When the Y6AsSb5 (010) surface (C2/m, #12) (19.3 Å film) is calculated with r²SCAN, the density of states within about 0.2 eV of the Fermi level is 0.175 states/eV per atom. When PbTi3O7 (P2_1/m, #11) is calculated with HSE06, the lattice constant a is 6.598 Å, the lattice constant b is 3.793 Å and the lattice constant c is 10.76 Å.